DFT results

Compound  Symmetry  System  Method  Remark  Result  experiment
CuPt-ordered InGaP2  R3m  Si on Ga's site  r²SCAN with HSE06 band edges  -  transition level ε(+/0) measured from the VBM 1.47 eV; transition level ε(+/0) measured down from the CBM 0.01 eV  -
AgBiSCl2  Cmcm  Cl vacancy  DD-RSH-CAM  further charges may be stable  transition level ε(+/−) measured from the VBM 2.26 eV; transition level ε(+/−) measured down from the CBM 0.26 eV  -
orthorhombic Zn3WN4  Pmn2_1, No. 31  V_N defect, 2a (0, 0.14, 0.62)  DD-RSH-CAM  further charges may be stable  transition level ε(2+/+) measured from the VBM 0.72 eV; transition level ε(2+/+) measured down from the CBM 3.49 eV; transition level ε(+/0) measured from the VBM 2.74 eV; transition level ε(+/0) measured down from the CBM 1.47 eV; transition level ε(0/−) measured from the VBM 3.16 eV; transition level ε(0/−) measured down from the CBM 1.05 eV  -
Mg2InPN4  Pmn21  Mg on In's site  r²SCAN with HSE06 band edges  further charges may be stable  transition level ε(0/−) measured from the VBM 0.72 eV; transition level ε(0/−) measured down from the CBM 2.49 eV  -
příbramite (CuSbSe2)  -  Sb_i defect  r²SCAN+rVV10 with HSE06 band edges  further charges may be stable  transition level ε(3+/+) measured from the VBM 0.49 eV; transition level ε(3+/+) measured down from the CBM 0.72 eV  -
Cs3ZnH5  I4/mcm  Cu on Zn's site  r²SCAN with HSE06 band edges  -  transition level ε(+/0) measured from the VBM 1.38 eV; transition level ε(+/0) measured down from the CBM 2.32 eV; transition level ε(0/−) measured from the VBM 1.46 eV; transition level ε(0/−) measured down from the CBM 2.24 eV  -
monoclinic CoAs2  -  Te_As defect, reduced coordinates (0.35, 0.63, 0.13), position 4e  HSE  -  transition level ε(+/0) measured from the VBM 0.28 eV; transition level ε(+/0) measured down from the CBM 0.00 eV  -
hexagonal YF3  P6_3/m, No. 176  Zr_Y defect  HSE  -  transition level ε(+/0) measured from the VBM 7.54 eV; transition level ε(+/0) measured down from the CBM 2.89 eV; transition level ε(0/−) measured from the VBM 9.25 eV; transition level ε(0/−) measured down from the CBM 1.18 eV; transition level ε(−/2−) measured from the VBM 9.60 eV; transition level ε(−/2−) measured down from the CBM 0.83 eV  -
tetragonal LiCa2C3H  P4/mbm, No. 127  N_C defect, Wyckoff position 4g (0.36, 0.86, 0)  r²SCAN with HSE06 band edges  further charges may be stable  transition level ε(+/−) measured from the VBM 1.72 eV; transition level ε(+/−) measured down from the CBM 0.27 eV  -
SnPO3F  P21/c  C on O's site, site 4e at 0.31 0.19 0.54  HSE  -  transition level ε(2+/+) measured from the VBM 0.36 eV; transition level ε(2+/+) measured down from the CBM 4.09 eV; transition level ε(−/2−) measured from the VBM 2.64 eV; transition level ε(−/2−) measured down from the CBM 1.82 eV  -
Al$_{2}$AsP  P-4m2  samarium incorporated on the aluminum sublattice  r²SCAN with HSE06 band edges  4f levels left out  transition level ε(+/0) measured from the VBM 0.04 eV; transition level ε(+/0) measured down from the CBM 1.88 eV  -
GaN  -  V_Ga-Mg_Ga pair  HSE  Mg_Ga–v_Ga(-4) may not be converged; Mg_Ga–v_Ga can rearrange into a lower defect  transition level ε(3−/4−) measured from the VBM 3.09 eV; transition level ε(3−/4−) measured down from the CBM 0.11 eV  -
BiGaIr2S6  P21/m  Bi on Ir's site, site 2e at 0.46 0.25 0.35  r²SCAN with HSE06 band edges  further charges may be stable  transition level ε(2+/+) measured from the VBM 0.37 eV; transition level ε(2+/+) measured down from the CBM 1.27 eV; transition level ε(+/0) measured from the VBM 0.64 eV; transition level ε(+/0) measured down from the CBM 1.01 eV  -
trigonal Rb2TbYO4  P-3m1, No. 164  V_O defect, 2d site at (1/3, 2/3, 0.59)  DD-RSH-CAM  further charges may be stable; 4f levels left out  transition level ε(2+/+) measured from the VBM 3.59 eV; transition level ε(2+/+) measured down from the CBM 3.33 eV; transition level ε(+/0) measured from the VBM 5.18 eV; transition level ε(+/0) measured down from the CBM 1.74 eV  -
trigonal MgZn2N2  P-3m1, No. 164  Zn_N defect  r²SCAN with HSE06 band edges  further charges may be stable  transition level ε(3+/2+) measured from the VBM 1.09 eV; transition level ε(3+/2+) measured down from the CBM 0.36 eV; transition level ε(2+/+) measured from the VBM 1.27 eV; transition level ε(2+/+) measured down from the CBM 0.18 eV  -
wurtzite ZnSe  P6_3mc, No. 186  Al_Zn defect  r²SCAN with HSE06 band edges  -  transition level ε(+/0) measured from the VBM 2.43 eV; transition level ε(+/0) measured down from the CBM 0.02 eV  ZnSe (F-43m): defect level below the conduction band 25.7 meV (for Al, donor, Zn site), defect level below the conduction band 26.3 meV, or 0.0263 eV (for Al, shallow donor)
rhombohedral Ti2Ru3As2  R3m, No. 160  Se_As defect, 3a (0, 0, 0.74)  HSE  further charges may be stable  transition level ε(+/0) measured from the VBM 0.89 eV; transition level ε(+/0) measured down from the CBM 0.00 eV  -
monoclinic InGaZnO4  P2/m, No. 10  W_In-F_O pair, alloy with ordered site occupancy  HSE  at or just beyond a band edge in HSE06  transition level ε(2+/+) measured from the VBM 3.17 eV; transition level ε(2+/+) measured down from the CBM -0.19 eV  -
tetragonal KCdSb  P4/nmm, No. 129  O_Sb defect  r²SCAN+rVV10 with HSE06 band edges  -  transition level ε(+/0) measured from the VBM 0.36 eV; transition level ε(+/0) measured down from the CBM 0.01 eV  -
orthorhombic ordered CdTe0.75Se0.25  Pmm2, No. 25  N_Se defect  r²SCAN+rVV10 with HSE06 band edges  -  transition level ε(0/−) measured from the VBM 0.04 eV; transition level ε(0/−) measured down from the CBM 1.35 eV  -
cinnabar-type HgSe  P3221  In on Hg's site  HSE  further charges may be stable  transition level ε(+/0) measured from the VBM 1.41 eV; transition level ε(+/0) measured down from the CBM 0.01 eV  -
orthorhombic Y2ZnS4  Pnma, No. 62  S_Zn defect  r²SCAN with HSE06 band edges  -  transition level ε(−/2−) measured from the VBM 1.43 eV; transition level ε(−/2−) measured down from the CBM 1.95 eV  -
rhombohedral ordered Ga0.5Al0.5Sb  R3m, No. 160  O_Sb defect, 3a (0, 0, 0.12)  r²SCAN+rVV10 with HSE06 band edges  further charges may be stable  transition level ε(+/−) measured from the VBM 0.49 eV; transition level ε(+/−) measured down from the CBM 0.56 eV  -
monoclinic ZnInGeAs3  Cm, No. 8  Sn_In defect  r²SCAN+rVV10 with HSE06 band edges  -  transition level ε(+/0) measured from the VBM 0.30 eV; transition level ε(+/0) measured down from the CBM 0.00 eV  -
monoclinic ZrO2  -  Ta_Zr-Mg_Zr pair  r²SCAN  -  transition level ε(−/2−) measured from the VBM 4.23 eV  -
Al4B6O15  R3  Ho on Al's site, site 9b at 0.02 0.77 0.06  r²SCAN with HSE06 band edges  4f levels left out  transition level ε(+/0) measured from the VBM 1.23 eV; transition level ε(+/0) measured down from the CBM 6.53 eV; transition level ε(0/2−) measured from the VBM 6.54 eV; transition level ε(0/2−) measured down from the CBM 1.22 eV; transition level ε(2−/4−) measured from the VBM 7.36 eV; transition level ε(2−/4−) measured down from the CBM 0.40 eV  -
Zr3Sn2Se8  C2/m  F on Se's site, site 4i at 0.38 0 0.56  HSE  -  transition level ε(+/0) measured from the VBM 0.90 eV; transition level ε(+/0) measured down from the CBM 0.00 eV  -
low quartz (SiO2)  -  V_O-Zr_Si pair  r²SCAN  Zr_Si–v_O(+2) may not be converged  transition level ε(2+/0) measured from the VBM 2.47 eV  -
orthorhombic BaCaMgAsP  Cmc2_1, No. 36  O_P defect  r²SCAN+rVV10 with HSE06 band edges  -  transition level ε(+/0) measured from the VBM 1.18 eV; transition level ε(+/0) measured down from the CBM 0.14 eV  -
CaAl4O7  C2/c  interstitial Al  r²SCAN with HSE06 band edges  further charges may be stable  transition level ε(3+/+) measured from the VBM 4.19 eV; transition level ε(3+/+) measured down from the CBM 1.64 eV  -
MgCd3S4  P-43m  interstitial H  r²SCAN+rVV10 with HSE06 band edges  -  transition level ε(+/−) measured from the VBM 2.12 eV; transition level ε(+/−) measured down from the CBM 0.57 eV  -
orthorhombic BaAgScS3  Pnma, No. 62  H_i defect  r²SCAN with HSE06 band edges  -  transition level ε(+/−) measured from the VBM 1.39 eV; transition level ε(+/−) measured down from the CBM 0.49 eV  -